First-principles data

Compound & Space group & System & Functional & Remark & Result \\
\hline
hafnium dioxide (HfO$_2$) & Pca2$_1$ & Sc-C pair (Sc$_{Hf}$–C$_{O}$), charge 0, spin 1/2, on the O site with 3 Hf at a mean 2.10 Å, about C1 symmetry, nucleus: O with 3 Hf at 2.04 to 2.12 Å, 2.65 Å from the atom with the most spin & r2SCAN on HSE06 geometries & this charge is never the stable one; the electron may be partly the host's own; in a test radical the isotropic part was over 25% off the all-electron value & isotropic ¹⁷O HFCC -12.4 MHz; electron–nuclear dipolar coupling constant T for ¹⁷O (A∥ = A$_{iso}$ + 2T) -4.29 MHz \\
amorphous In-Ga-Zn oxide (In:Ga:Zn = 1:4:1) & - & O atom (bonded to 1 In and 2 Ga; 3.33 Å from the defect) at interstitial H (charge -1; as H on metal; nearest metals Ga at 1.5 Å, Ga at 2.6 Å, Ga at 2.6 Å, In at 2.9 Å and Zn at 3.2 Å) & DFT (r2SCAN) & such values missed their lab check; a learned potential made the glass; usually not the lowest form at this charge; includes a lasting rearrangement of the glass & ¹⁷O C_Q 5.37 MHz; quadrupolar asymmetry 0.52 \\
polar orthorhombic (Pca21) HfO2 with Be on 3.12% of the cation sites and compensating vacancies on 1.56% of the O sites & - & (001) film at -2% biaxial strain, one quasi-random Hf31BeO63 cell, uniform polarization reversal with oxygen crossing the cation planes, through Pbcm & r2SCAN+rVV10 & not checked against measurements & ΔE$_{sw}$ (switching barrier) 148.5 meV per formula unit; reaction energy of polarization switching, E$_{final}$ − E$_{initial}$, without dopant rearrangement 11.3 meV per formula unit; ferroelectric polarization P$_s$ along c, half of the total reversal 2P_s 69.9 μC/cm² \\
clean GaP(001)-2×4 mixed-dimer model & - & reaction Si2H6(g) → SiH3* + SiH3* (dissociative adsorption; SiH3 goes to the Ga atom and SiH3 to the P atom) at the two atoms of one dimer (bare Ga and bare P), periodic cell with a 2.36 nm² cross section & rev-vdW-DF2//r2SCAN+rVV10 & not checked against measurements & binding energy of the reactant to the surface (negative if bound) -0.38 eV; reaction energy from separated reactants to product at the most stable site found -1.16 eV \\
La-substituted polar orthorhombic HfO$_2$ with La on 6.25% of cation sites, having compensating vacancies on 1.56% and uncompensated vacancies on 1.56% of its O sites & - & zero stress, single Hf$_{30}$La$_2$O$_{62}$ SQS, homogeneous polarization switching via Pbcm, O ions crossing the cation planes & DFT (PBEsol) & not checked against measurements; an electronic state is unsure & ferroelectric polarization P$_s$ along c, half of the total reversal 2P_s 70.3 μC/cm² \\
Nb$_4$N$_3$ & I4/mmm & Ti diffusion via vacancies, substituting for Nb, as a complex with a vacant Nb site & DFT (r2SCAN) & - & Bader charge on Ti at the saddle point 1.49 e; Ti magnetic moment at the saddle point 0 Bohr magnetons; saddle-point relaxation volume 1.6 Å³; minimum Ti-N distance at the transition state 1.89 Å \\
W monomer on Cu(100) with a quarter of the first-layer atoms replaced by Ge & - & - & r2SCAN+rVV10 & this method missed its lab check on metal adatoms; functionals disagree on its spin; the added element's arrangement is assumed; one such structure, met by chance & ΔE$_{ads}$ relative to the free atom, after incorporation into or rearrangement of the surface -5.879 eV \\
amorphous In-Ga-Zn-O (In:Ga:Zn = 2:1:3) & - & In atom (bonded to 6 O at 2.08 to 2.33 Å), defect-free quenched configuration #5 & r2SCAN with semicore states & such values missed their lab check, which had only other elements; a learned potential made the glass & C_Q(¹¹⁵In) 129 MHz \\
a parallel bilayer of MgBr2 in AbC AbC stacking & - & sites lettered from the bottom, anions in capitals & HSE06 on r2SCAN+rVV10 geometries & not checked against measurements & calculated electronic band gap 5.92 eV \\
Sr+Ge co-substituted AlN in the zinc blende structure (cation site fractions: Sr 12.5%, Ge 12.5%) & - & cell and ions relaxed to zero stress, single Al$_{36}$Sr$_6$Ge$_6$N$_{48}$ SQS cell & DFT (PBEsol) & not checked against measurements & energy relative to the wurtzite phase 29.8 meV per formula unit \\
Ga-Zn-O in the amorphous phase (Ga:Zn at. ratio 1:2) & - & O atom (neighbours Zn at 1.82 Å (which has 3 O), Zn at 1.93 Å (4 O), Zn at 1.95 Å (5 O); 3.61 Å from the defect) at an O vacancy (charge +2; the missing O was bonded to 2 Ga and 2 Zn; nearest metals Zn at 2.1 Å, Ga at 2.5 Å, Ga at 2.6 Å, Ga at 2.6 Å and Zn at 2.7 Å), 1 eV smearing, energy calibration from the experimental ZnO peak position & r2SCAN with half a core hole & not checked against measurements; a learned potential made the glass & O K-edge XANES peak height (absolute cross section, peak 1 of 4) 0.95 Mb; O K-edge XAS intensity at the top of peak 2 of 4 (as a cross section) 0.88 Mb; O K-edge XANES peak cross-section (peak 3 of 4) 0.62 Mb; O K-edge NEXAFS peak height (absolute cross section, 4th of 4 peaks) 0.52 Mb \\
the reaction Ni(iPr-dad)2* → Ni(CH3CH(CH3)NCHCHNC(CH3)CH3)(iPr-dad)* + H* on Al/Ni-terminated NiAl(110) precovered with 8.5 H per nm² & - & 1.64 nm² cell, iPr-dad: 1,4-diisopropyl-1,4-diazabutadiene & RPBE//rev-vdW-DF2 & any barrier to entering the layer is left out & TS energy vs. gas-phase reactant 2.06 eV \\
reaction CuCl* + H* → Cu* + HCl* on Al-terminated θ-CuAl2(001) precovered with 19.2 H per nm² & - & simulation cell of 1.46 nm² in the surface plane & RPBE//rev-vdW-DF2 & the surface itself rearranges; the layer rearranges into a higher form than its reference, and a lower one may exist; the clean surface's value is doubtful & E$_{TS}$(covered) − E$_{TS}$(clean), both relative to the gas phase 0.97 eV \\
interstitial H in amorphous In-Sn oxide (In:Sn = 9:1) & - & 153-atom sample no. 4, Fermi level at the conduction band minimum, against ½H2 & HISS & a learned potential made the glass; not checked against measurements & E$_{form}$ (q = +1, most stable site) -1.09 eV; formation energy E$_f$ at the most favorable site for charge -1, with the -1 state restricted to the hydride 0.92 eV \\
aqueous-phase oxidation by the ClO⁻ anion of the Ge–H bond in SiGe modeled as a GeH$_2$(SiH$_3$)–H cluster & - & 3 additional explicit water molecules, 1 M etchant, single-step oxidation & PBE0-D3(BJ)/SMD//B3LYP-D4 & this method missed its lab check; the change with temperature is unreliable; B3LYP-D4 and ωB97M-V disagree, so the saddle may be misplaced; only the oxidant's O transfer was searched, and its Cl transfer may be much faster; ωB97M-V's barriers for Ge and SiGe are far above those from measured etch rates & log10 of the Eyring rate constant per bond (s⁻¹) at 80 °C and 1 M etchant -4.1 \\
Si vacancy with 2 added H atoms near the Si$_2$N$_2$O/Si(001) interface & - & at a depth of 3.5 Å in the Si from interface 1 & hybrid DFT (HSE06) & one site in one model & integrated spin density in charge state +2 0.00 Bohr magnetons \\
nickel disilicide (NiSi$_2$) & Fm$\bar{3}$m & Sn substituting for Ni (Sn$_{Ni}$) & DFT (r2SCAN) & - & Bader charge on Sn 0.28 e; magnetic moment on the Sn atom 0 Bohr magnetons; relaxation volume 28.1 Å³; minimum Sn-Si distance 2.61 Å \\
Si2=N• dangling bond near the Si$_3$N$_4$/polar GaN interfaces & - & 2.4 Å into the amorphous Si3N4 from interface 2, the N face, (000-1), of GaN against Si3N4, total charge 0, reaction: N• + H2 → N-H + H & r2SCAN+rVV10 & one path at one site in one model; not checked against measurements & energy of the separated products relative to the separated reactants 0.52 eV \\
In-Zn-O in the amorphous phase (In:Zn at. ratio 1:5) & - & Zn atom (bonded to 3 O; to 4 O without the defect; 3.49 Å from the defect) at interstitial H (charge -1; as a hydroxyl; nearest metals Zn at 2.2 Å, Zn at 2.3 Å, Zn at 2.4 Å, Zn at 2.4 Å and Zn at 2.5 Å) & HSE06 on r2SCAN geometries & such values missed their lab check; a learned potential made the glass; metals trap two of the electrons, and in HSE06 such forms are almost never as stable as charge +1; includes a lasting rearrangement of the glass & ⁶⁷Zn quadrupole coupling constant (C_Q) 48.6 MHz \\
[WF$_4$(OH)$_2$]2− in water & - & octahedral, S = 1 & ωB97M-V/SMD//B3LYP-D4 with 12 explicit outer waters & - & total IAO charge of the explicit outer hydration shell -0.46 e \\
4H-carborundum & - & Cd substituting for C (Cd$_{C}$), polytype 4H, site C(h), charge state 0, 2 unpaired e⁻, defect conc. 1E20/cm³ & HSE06 (partly with r2SCAN force constants) + T-matrix and Boltzmann transport & the same calculation in r2SCAN missed its lab check; leaves out scattering by the defect's spin or reorientation; from a small supercell, whose images affect the defect strongly & ⟨τ$_{ph}$-def⁻¹⟩ at 2 THz (IFC perturbation only) 0.69 ns⁻¹; ⟨τ$_{ph}$-def⁻¹⟩ at 3 THz (IFC perturbation only) 4.2 ns⁻¹; ⟨τ$_{ph}$-def⁻¹⟩ at 4 THz (IFC perturbation only) 21 ns⁻¹; ⟨τ$_{ph}$-def⁻¹⟩ at 6 THz (IFC perturbation only) 280 ns⁻¹; ⟨τ$_{ph}$-def⁻¹⟩ at 8 THz (IFC perturbation only) 200 ns⁻¹; ⟨τ$_{ph}$-def⁻¹⟩ at 12 THz (IFC perturbation only) 150 ns⁻¹ \\
tungsten substituted on a Si site at the CSL interface between C54-type TiSi$_2$(001) and Si-terminated 3C-SiC(111) & - & 1 solute per 0.59 nm², 3:7 surface-cell coincidence, twist 10.7°, SiC strain 1.6% and 1%, axes set so that a < b < c & DFT (r2SCAN) & this method missed its lab check; an idealized interface, with no sites tried inside the SiC & ΔW$_{sep}$ per solute atom (Rice-Wang), solute on the TiSi$_2$ fracture surface, negative for embrittlement 0.79 eV; change in ideal work of separation per unit area on solute segregation, solute remaining on the TiSi$_2$ surface 0.21 J/m² \\
hafnon (hafnium orthosilicate) & - & Re substituting for Hf (Re$_{Hf}$) & hybrid DFT (HSE06) & - & ZPL (e⁻ capture at q = +1) 4.13 eV; d$_{FC}$ (electron capture, initial charge state +1) 1.80 eV; mean phonon energy E$_{ph}$ for capture of an electron by the +1 charge state 69 meV; lower-bound Huang-Rhys factor for capture of an electron by the defect with charge +1 26.2; classical CC-diagram barrier to nonradiative electron trapping by a defect of charge +1 0.75 eV; E$_{em}$ (radiative e⁻ capture, initial charge +1) 2.32 eV \\
breaking of the Hf–O bond of cluster Hf(OH)$_3$–OY(OH)$_2$(H$_2$O) (model of doped or mixed HfO$_2$) by HF with H$_3$O⁺ in water & - & 3 extra explicit H2O, [preassociated etchant] = 1 M, via initial coordination of the entering group to the metal & LC-ωPBE-D3(BJ)/SMD//B3LYP-D4 & this method missed its lab check; the metal has fewer neighbors than in many solids, so may react far more easily than its film; the metal may hold too few waters; ωB97M-V's barriers on metals are below measured ones; forms with a further bridge, which can be much lower, were left out & Gibbs energy of activation at 25 °C taken as the largest increase from the reactants or any preceding minimum 48.6 kJ/mol; common logarithm of the transition-state theory (TST) rate per bond per second with 1 molar pre-associated etchant at 25 °C 4.3 \\
(2×1)-reconstructed Si(100) surface with one Si–OH and one Si–H per dimer, all Si–OH on the same side of the row & - & C atom (in a molecule with no bond to the surface; bonded to H, O and C) of intact adsorbed benzaldehyde, coverage 0.85 × 10¹⁴ cm⁻² & r2SCAN ΔSCF on r2SCAN+rVV10 geometries & not checked against measurements; the surface is metastable, as it has a lower form; at best metastable, as a reacted form is lower; less sure, as electrons probably drifted into a level that the hole pulls down; a charge-transfer final state, so the main line may lie higher & core-level C 1s binding-energy shift (relative to C bonded to H, O and C in gaseous benzaldehyde) -1.82 eV; final-state (screening) part of the C 1s shift (relative to C bonded to H, O and C in gaseous benzaldehyde) -2.90 eV \\
amorphous Al$_2$O$_3$ with fluorine, reconstructed & - & one impact of a neutral 35 eV Ar atom, perpendicular impact on a slab at 0 K, lateral offsets of 1.32 Å from F lying 0.7 Å above the uppermost host atom and 1.45 Å from Al lying 0.5 Å below it, depth positive below that atom & r2SCAN molecular dynamics & one trajectory, not a mean; a learned potential made the glass & distance of the incident particle from the nearest target atom 1 fs into the simulation 3.22 Å; distance of the incident particle from the nearest target atom 6 fs into the simulation 2.64 Å; distance of the incident particle from the nearest target atom 11 fs into the simulation 2.12 Å; distance of the incident particle from the nearest target atom 16.1 fs into the simulation 1.77 Å; distance of the incident particle from the nearest target atom 21.4 fs into the simulation 1.82 Å; distance of the incident particle from the nearest target atom 27.1 fs into the simulation 1.89 Å \\
hydroxylated bixbyite In2O3(111), with 3.4 bridging OH per nm² & - & reaction O-H* + O-InMe(dmp)* → (O)2In(dmp)* + CH4 (later ligand exchange; following O-H* + InMe2(dmp) → O-InMe(dmp)* + CH4; the grafted In is bonded to one O and one OH of the surface; dmp = 3-dimethylaminopropyl), 1.78 nm² cell & transition-state theory on HSE06-D3(BJ)//r2SCAN+rVV10 & r2SCAN+rVV10 missed its lab check on barriers; a lower path may exist; may be largely strain & log10 k (k in s⁻¹) at 100 °C -12.4; log10 k (k in s⁻¹) at 200 °C -6.9; log10 k (k in s⁻¹) at 300 °C -3.3; log10 k (k in s⁻¹) at 400 °C -0.8 \\
O interstitial in 3:1:2 (In:Ga:Zn) amorphous In-Ga-Zn oxide & - & site whose q = 0 optimized structure is a peroxide, cation distances 1.93 Å (Zn) and 2.44 Å (In) for one O, 2.27, 2.31 and 2.32 Å (all In) for the other, n-type limit with E$_F$ at the CBM, ½O$_2$ reservoir & DFT (r2SCAN) & a learned potential made the glass; not checked against measurements, and a related check on crystals missed; one site in one model & ΔE$_f$ (charge 0) 0.90 eV \\
lone Ge ad-atom on Zr(0001) & - & - & r2SCAN+rVV10 & not checked against measurements; the slab's magnetism may be an artefact & energy change on adsorbing an isolated atom on the surface (negative if bound) -4.859 eV \\
ordered In$_{0.25}$Al$_{0.75}$P & P$\bar{4}$3m & Ag substituting for In (Ag$_{In}$), alloy with ordered site occupancies, growth conditions best suited to forming the defect, μ_Ag − μ_Ag(elemental) = 0 eV, μ_In − μ_In(elemental) = -0.68 eV & r2SCAN with HSE06 band edges + a polaron self-interaction correction & not checked against measurements & formation energy (charge -1, Fermi level at VBM) 2.93 eV; formation energy ΔE$_f$ with the Fermi level at the center of the bandgap 1.73 eV \\
Ga-Zn-O in the amorphous phase (Ga:Zn at. ratio 1:1) & - & Ga atom (neighbours O at 1.81, 1.89 and 1.89 Å; H at 1.83 Å; nearest metal Ga at 2.54 Å; 1.55 Å from the defect) at an O vacancy holding one H (charge 0; as H on metal; the missing O was bonded to 3 Ga; nearest metals Ga at 1.6 Å, Ga at 2.0 Å, Ga at 2.1 Å, Zn at 3.2 Å and Zn at 3.3 Å) & LAK on r2SCAN geometries & a learned potential made the glass; it may ionize in a larger cell; this form is never the stable one in HSE06 & s-projected atomic spin population (PAW sphere) 0.042 electrons; p-projected spin density integrated over the atomic PAW sphere 0.050 electrons; d spin density integrated over the atom's PAW sphere 0.019 electrons \\
the gas-phase ligand exchange Pt(CH3)2(cod) + BCl3 → Pt(CH3)(cod)Cl + BCl2CH3 & - & cod: 1,5-cyclooctadiene & transition-state theory with Eckart tunneling on PW6B95-D3(BJ)//ωB97X-D3(BJ) & not checked against measurements; a far lower saddle may exist & log10 k at 100 °C (high-pressure limit, k in cm³ molecule⁻¹ s⁻¹) -18.4; log10 k at 200 °C (high-pressure limit, k in cm³ molecule⁻¹ s⁻¹) -17.9; log10 k at 300 °C (high-pressure limit, k in cm³ molecule⁻¹ s⁻¹) -17.6; log10 k at 400 °C (high-pressure limit, k in cm³ molecule⁻¹ s⁻¹) -17.3 \\